With r2SCAN, we obtain for TaWFe4 [F-43m] an absorption of a small sphere in water (400 to 700 nm) of 11 μm²/μm³ and an absorption of a small sphere in water (700 to 1350 nm) of 4.0 μm²/μm³.

With r2SCAN, we obtain for La2IrPdSi4 [Amm2] an absorption of a small sphere in water (400 to 700 nm) of 18 μm²/μm³ and an absorption of a small sphere in water (700 to 1350 nm) of 7.3 μm²/μm³.

Calculations on LaIrPtP2 [P4/nmm] with r2SCAN yield an absorption of a small sphere in water (400 to 700 nm) of 15 μm²/μm³ and an absorption of a small sphere in water (700 to 1350 nm) of 9.2 μm²/μm³.

Calculations on SrCaAgSi3 [Fmmm] with r2SCAN yield an absorption of a small sphere in water (400 to 700 nm) of 9.9 μm²/μm³ and an absorption of a small sphere in water (700 to 1350 nm) of 6.0 μm²/μm³.

With r2SCAN+U+rVV10, we obtain for CuNiF2 [R-3m] an absorption of a small sphere in water (400 to 700 nm) of 44 μm²/μm³ and an absorption of a small sphere in water (700 to 1350 nm) of 16 μm²/μm³.

With r2SCAN, we obtain for Rh2Ir2Pt [P-3m1] an absorption of a small sphere in water (400 to 700 nm) of 7.7 μm²/μm³ and an absorption of a small sphere in water (700 to 1350 nm) of 1.8 μm²/μm³.

Calculations on Mg2AgBi [P4/mmm] with r2SCAN yield an absorption of a small sphere in water (400 to 700 nm) of 14 μm²/μm³ and an absorption of a small sphere in water (700 to 1350 nm) of 2.6 μm²/μm³.

With r2SCAN, we obtain for MgZr2Ti [P4/mmm] an absorption of a small sphere in water (400 to 700 nm) of 13 μm²/μm³ and an absorption of a small sphere in water (700 to 1350 nm) of 3.4 μm²/μm³.

Calculations on Mg2Ga [Pnma] with r2SCAN yield an absorption of a small sphere in water (400 to 700 nm) of 6.7 μm²/μm³ and an absorption of a small sphere in water (700 to 1350 nm) of 2.5 μm²/μm³.

With r2SCAN, we obtain for LaFe2C2 [Fddd] an absorption of a small sphere in water (400 to 700 nm) of 15 μm²/μm³ and an absorption of a small sphere in water (700 to 1350 nm) of 4.5 μm²/μm³.

Calculations on Gd2Rh2Cd [Immm] with r2SCAN yield an absorption of a small sphere in water (400 to 700 nm) of 15 μm²/μm³ and an absorption of a small sphere in water (700 to 1350 nm) of 6.5 μm²/μm³.

With r2SCAN+rVV10, we obtain for Ca2InBi4 [I4/mmm] an absorption of a small sphere in water (400 to 700 nm) of 20 μm²/μm³ and an absorption of a small sphere in water (700 to 1350 nm) of 3.1 μm²/μm³.